An atomically thin sheet of 2H-lanthanum(II) bromide (space group P6_3/mmc) (1 layer) was studied in PBE+D3(BJ), where its cleavage energy equals 0.24 J m⁻².
Within DFT (PBE), a neutral Se vacancy (V_{Se}) (2-fold site) in monoclinic LiPSe2 (space group Cc) (under +2.4% of biaxial strain in the (100) plane (on the ordered crystal's own axes), 32-atom cell, from the pure elements) is found to have a defect formation enthalpy ΔH_f of 0.99 eV.
The (11-20) surface of trigonal hafnium zirconium sulfide (HfZr2S6) (space group P-3m1) (7.0 Å film) was studied in DFT-LDA (remark: doubtful: it includes the strain energy of another functional's geometry), where its surface energy σ equals 0.45 J m⁻².
Within HSE06@PBE, an atomically thin sheet of In3Se2S is found to have an electron affinity χ of 3.99 eV.
Within DFT (PBE), the (11-20) surface of WC-type NbN (space group P-6m2) (5.9 Å film) is found to have a density of electronic states g(E) within roughly 0.2 eV on either side of the Fermi level of 0.617 states/eV per atom.
An atomically thin sheet of orthorhombic diantimony triselenide (space group Pnma) (2 layers) was studied in PBE+D3(BJ), where its mean nearest-neighbour (NN) spacing equals 2.675 angstrom, its distance between the outermost atomic planes equals 11.22 angstrom and its mean layer spacing equals 5.961 angstrom.
Within r2SCAN meta-GGA, a film with its surfaces parallel to the (0001) planes of niobium disilicide (about 9 Å thick) is found to have a WF of 3.98 eV.
Within SevenNet-0+D3(BJ) (machine-learned potential), trigonal scandium indium aluminum nitride (ScInAlN3) (space group P3m1) is found to have a ΔE_f of -1.01 eV/atom.
Neutral Li at an interstitial site (Li_{i}) in tetragonal burnt lime (space group I4/mmm) (under +3% of biaxial strain in the (001) plane, 32-atom cell, O-rich) was studied in PBEsol+D3(BJ) (remark: doubtful: it includes the strain energy of another functional's geometry), where its defect formation enthalpy ΔH_f equals 2.00 eV.
trigonal Ge7Si5 (space group P3m1) was studied in r2SCAN meta-GGA, where its cell parameter a equals 3.919 angstrom and its lattice constant c equals 19.44 angstrom.
The (010) surface of orthorhombic Au-Cu-Sn compound AuCuSn8 (space group C222) (5.8 Å film) was studied in DFT (PBEsol), where its WF equals 3.83 eV.
A H-for-O substitution (H_{O}) (2-fold site) in rhombohedral indium gallium oxide (InGaO3) (space group R32) (16.7% H) was studied in PBEsol+D3(BJ), where its calculated maximum bandgap in the neighbourhood of the Fermi energy equals 2.227 eV and its calculated HOMO-LUMO gap equals 0.000 eV. As measured, undoped InGaO3 (β-Ga2O3 type, C2/m) has a band gap of 3.3 eV (approximate).
Within PET-OMAD-S (machine-learned potential), the (11-20) surface of trigonal tin lead germanide (SnPbGe2) (space group P3m1) (4.5 Å film) is found to have a surface energy σ of 0.61 J m⁻².
Within PBE0@PBE, orthorhombic Al3As2Sb (space group Imm2) is found to have a calculated maximum bandgap in the neighbourhood of the Fermi energy of 2.284 eV and a calculated HOMO-LUMO gap of 2.284 eV.
Within DFT (PBEsol), a neutral O vacancy (V_{O}) (next to 1 Ga and 3 In) in hexagonal indium gallium aluminum oxide (In2GaAlO6) (space group P-6m2) (30-atom cell) is found to have a mean radial shift ⟨Δr⟩ of the defect's first neighbours (negative if inward) of -0.033 angstrom and a maximum atomic displacement in the host lattice of 0.158 angstrom.
monoclinic Sn2Ge2SeS2Te (space group Pm) was studied in DFT-LDA (remark: doubtful: the gap is so narrow that the bands may be inverted), where its average electron effective mass equals 0.58 m_0.
The (11-20) surface of rhombohedral silver hydrogen difluoride (space group R-3m) (3.7 Å film) was studied in DFT (PBEsol), where its surface energy σ equals 0.17 J m⁻².
orthorhombic WSiC2 (space group Pmn2_1) was studied in MACE-MPA-0 (machine-learned potential), where its V/N equals 11.5 Å³ per atom.
A sheet of GeSb2Se2Te2 (space group R3m) (1 layer) was studied in rev-vdW-DF2 (remark: doubtful), where its electron affinity χ equals 5.50 eV.
B1 magnesium selenide was studied in SevenNet-0 (machine-learned potential), where its longitudinal sound velocity v_l (polycrystalline) equals 5.197 km/s, its transverse elastic wave velocity in the polycrystal equals 2.809 km/s and its Debye temperature from elastic wave velocities equals 338.6 K.
Within DFT-LDA, orthorhombic PdCoNi5AgIn4 (space group Pmm2) is found to have a density of electronic states g(E) within roughly 0.4 eV on either side of the Fermi level of 0.877 states/eV per atom, a spin polarization around the Fermi energy of -13.35 % and a largest single-site spin moment (m_max) of 0.712 Bohr magnetons.
antifluorite K2Se (space group Fm-3m) was studied in r2SCAN meta-GGA, where its longitudinal sound velocity v_l (polycrystalline) equals 3.571 km/s, its transverse elastic wave velocity in the polycrystal equals 1.939 km/s and its Debye temperature from elastic wave velocities equals 191.9 K.
Within DFT (PBEsol), a neutral Zn vacancy (V_{Zn}) in tetragonal calcium zinc nitride (Ca2ZnN2) (space group I4/mmm) (25-atom cell) is found to have a mean radial shift ⟨Δr⟩ of the defect's first neighbours (negative if inward) of 0.202 angstrom and a maximum atomic displacement in the host lattice of 0.202 angstrom.
Within PBEsol+D3, the (100) surface of tetragonal ordered Cd0.2Hg0.8Te (space group I-4m2) (7.1 Å film) is found to have an electron affinity χ of 3.79 eV.
Neutral F at an interstitial site (F_{i}) in trigonal copper aluminum gallium sulfide (Cu2AlGaS4) (space group P-3m1) (32-atom cell, from the pure elements) was studied in DFT (PBE), where its defect formation enthalpy ΔH_f equals -1.75 eV.
Within SCAN, a (111) film of Rh (about 9 Å thick, with Pt for the outermost Rh) is found to have a density of electronic states g(E) within roughly 0.2 eV on either side of the Fermi level of 1.473 states/eV per atom.
W substituting for Nb in HfNbCN (space group R3m) (1 in 7) was studied in rev-vdW-DF2, where its density of electronic states g(E) within roughly 0.4 eV on either side of the Fermi level equals 0.324 states/eV per atom.
Bi substituting for Nb (next to 6 N) in TaNb2CN2 (space group P3m1) (25% Bi) was studied in DFT (PBE), where its density of electronic states g(E) within roughly 0.4 eV on either side of the Fermi level equals 0.494 states/eV per atom.
A Sn-for-Bi substitution (Sn_{Bi}) (site 1 of 3) in tsumoite (bismuth monotelluride) (1 in 18) was studied in PET-OMat-S (machine-learned potential) (remark: doubtful: it includes the strain energy of another functional's geometry), where its ΔE_sub equals -0.23 eV.
Within MACE-MPA-0 (machine-learned potential), a neutral Al vacancy in GaAlAsSb (space group R3m) (28-atom cell, from the pure elements) is found to have a defect formation enthalpy ΔH_f of 1.98 eV.
trigonal cadmium mercury selenide (CdHg2Se3) (space group P3m1) was studied in HSE06 hybrid DFT, where its calculated maximum bandgap in the neighbourhood of the Fermi energy equals 0.318 eV and its calculated HOMO-LUMO gap equals 0.318 eV.
A neutral P-on-Cd antisite defect (P_{Cd}) (3-fold site) in rhombohedral potassium cadmium phosphide (KCd4P3) (space group R-3m) (under -3% of biaxial strain in the (0001) plane, 32-atom cell) was studied in HSE06 hybrid DFT (remark: doubtful), where its total spin magnetic moment of the cell equals 0.250 Bohr magnetons and its largest single-site spin moment (m_max) equals 0.043 Bohr magnetons.